With r2SCAN+rVV10, we obtain for the 180° DW on (010) in o-HfO₂ (Pca21) (with the tetragonal pattern reversed and the polar layers shifted by half a cell, at -2% biaxial strain across the polar axis) a mean Hf bond length inside a domain of 2.125 angstrom, a Hf mean bond length (domain wall) of 2.126 angstrom and a mean Hf bond length at the transition state for domain-wall motion of 2.155 angstrom.